DFT results

PBEsol on r2SCAN geometries predicts that an Ge atom occupying an W site in amorphous W$_{39}$Si$_{23}$N$_{38}$ (site-averaged) (remark: not checked against measurements; a learned potential made the glass; some hops don't start from their lowest state; some hops differ from the host atom's; sites were chosen for an easy hop of the host's atom) has a binding energy to a neighbouring W vacancy (positive if they attract) of 0.14 eV. RPBE on r2SCAN geometries gives an Al atom occupying an W site in amorphous W$_{64}$B$_{20}$N$_{16}$ (site-averaged) (remark: not checked against measurements; a learned potential made the glass; only 2 sites gave a value; sites were chosen for an easy hop of the host's atom) a binding energy to a neighbouring W vacancy (positive if they attract) of 0.16 eV. r2SCAN gives vanadium in place of an tungsten atom in amorphous Ta$_{40}$W$_{35}$Si$_{25}$ (site-averaged) (remark: not checked against measurements; a learned potential made the glass; only 2 sites gave a value; sites were chosen for an easy hop of the host's atom) a binding energy to a neighbouring W vacancy (positive if they attract) of 0.04 eV. r2SCAN predicts that V on W's site in amorphous W36Si14N50 (mean over sites) (remark: not checked against measurements; a learned potential made the glass; some hops differ from the host atom's; sites were chosen for an easy hop of the host's atom) has a binding energy to a neighbouring W vacancy (positive if they attract) of -0.05 eV. r2SCAN predicts that an Be atom occupying an W site in amorphous WN (site-averaged) (remark: not checked against measurements; a learned potential made the glass; some hops differ from the host atom's; only 1 site gave a value; sites were chosen for an easy hop of the host's atom) has a binding energy to a neighbouring W vacancy (positive if they attract) of 1.04 eV.